First-principles data

formula & symmetry & system & method & remark & result \\
\hline
BaGa4Pd3 & P4/mmm & Au_Pd center (8-fold site), doped with 16.7% gold & BLYP & - & density of electronic states g(E) within roughly 0.4 eV on either side of the Fermi level 0.470 states/eV per atom \\
RbBi2 & Fd-3m & In substituting for Bi, 1 in 16 & GGA-PBEsol & doubtful: the k-mesh, or the interpolation on it, may be too coarse & density of electronic states g(E) within roughly 0.4 eV on either side of the Fermi level 0.323 states/eV per atom \\
MoTe8TiW2 & P-6m2 & neutral Mo_Te center (site 2 of 4), 36 atoms per supercell & r2SCAN+rVV10+SOC & - & density of electronic states g(E) within roughly 0.4 eV on either side of the Fermi level 0.290 states/eV per atom \\
Mo3Nb2 & R-3m & - & GGA-PBEsol & - & density of electronic states g(E) within roughly 0.4 eV on either side of the Fermi level 0.570 states/eV per atom \\
Nb2Mo2AlC3 & P63/mmc & W substituting for Mo, 6.25% W & r²SCAN & - & density of electronic states g(E) within roughly 0.4 eV on either side of the Fermi level 0.441 states/eV per atom \\
In6NiRh5 & P2/m & - & r²SCAN & - & density of electronic states g(E) within roughly 0.4 eV on either side of the Fermi level 0.402 states/eV per atom \\
cubic perovskite BaMoO3 & - & Na_Ba center, doped with 12.5% sodium & r²SCAN & - & density of electronic states g(E) within roughly 0.4 eV on either side of the Fermi level 0.362 states/eV per atom \\
indium phosphide & P63/mmc & - & HSE & - & density of electronic states g(E) within roughly 0.4 eV on either side of the Fermi level 0.235 states/eV per atom \\
Ga3PtSn2Y3 & P31m & neutral V_Sn center, 27 atoms per supercell & GGA-PBEsol & - & density of electronic states g(E) within roughly 0.4 eV on either side of the Fermi level 0.449 states/eV per atom \\
Zr5Te6 & P-3m1 & W substituting for Zr (site 2 of 4), 1 in 15 & DFT-LDA & - & density of electronic states g(E) within roughly 0.4 eV on either side of the Fermi level 0.668 states/eV per atom \\
TaSi2 & P3112 & Bi substituting for Ta, 1 in 9 & r2SCAN-L & - & density of electronic states g(E) within roughly 0.4 eV on either side of the Fermi level 0.317 states/eV per atom \\
Br2ITi & Cmcm & - & rev-vdW-DF2 & doubtful: the cell's symmetry or starting geometry may have kept it from a lower structure & density of electronic states g(E) within roughly 0.4 eV on either side of the Fermi level 1.092 states/eV per atom; electron spin polarization in an energy window around EF 18.38 %; largest local magnetic moment (spin contribution) 0.133 μ_B \\
Cu3Ga4GeSr2 & P-4m2 & Si_Ga center (site 1 of 3), doped with 25% silicon & r2SCAN+SOC & - & density of electronic states g(E) within roughly 0.4 eV on either side of the Fermi level 0.310 states/eV per atom \\
K3HfNb2O9 & P-3m1 & neutral Hf-on-Nb antisite, 30-atom cell & r²SCAN & - & density of electronic states g(E) within roughly 0.4 eV on either side of the Fermi level 0.461 states/eV per atom \\
Fe2MnNi2Pt & P4mm & neutral V_Fe center (next to 4 Fe, 4 Ni and 4 Pt), 54 atoms per supercell & GGA-PBEsol & not the ground state & density of electronic states g(E) within roughly 0.4 eV on either side of the Fermi level 1.017 states/eV per atom; electron spin polarization in an energy window around EF -28.63 %; net spin magnetic moment per cell 91.05 μ_B; largest local magnetic moment (spin contribution) 3.271 μ_B \\
Al3Ca2Pt & P63/mmc & neutral B_i center, 36 atoms per supercell & SOGGA & - & density of electronic states g(E) within roughly 0.4 eV on either side of the Fermi level 0.355 states/eV per atom \\